In<sub>4</sub>P<sub>2</sub>AsSb (space group #156) | vdW-DF2 | calculated energy gap 0.00 eV
SrSnO<sub>3</sub>(11-20) surface (space group #167), 8.6 Å thin film | DFT-HSE06 | specific surface energy 1.24 J m⁻²
SrRhGe<sub>2</sub>Si (space group #107), neutral vacant Si site, 45-atom cell, chemical potentials of the pure elements | r2SCAN+SOC (remark: doubtful: it includes the strain energy of another functional's geometry) | defect formation energy 1.36 eV
ordered In<sub>0.5</sub>Al<sub>0.5</sub>S (space group #46), Sn atom occupying an Al lattice site, site fraction 1/8 | DFT-r2SCAN | energy of substitution 3.14 eV
LaFAt<sub>2</sub> (space group #160), isolated sheet, 1 monolayer | DFT (LDA) | electron affinity 3.88 eV
Ti<sub>3</sub>B<sub>4</sub> (space group #12), Ga atom occupying a B lattice site (3-fold site), site fraction 1/20 | MACE-MPA-0 (machine-learned potential) | energy of substitution 3.94 eV
TiCu<sub>3</sub>O<sub>4</sub>(010) surface (space group #8), 7.3 Å thin film | DFT-PBEsol | work function φ 5.61 eV
Fe<sub>4</sub>Al<sub>3</sub>B<sub>2</sub> (space group #123), Pt atom occupying a Fe lattice site (14-fold site), site fraction 1/16 | HSE12s | density of states within about 0.4 eV of the Fermi energy 0.076 states/eV per atom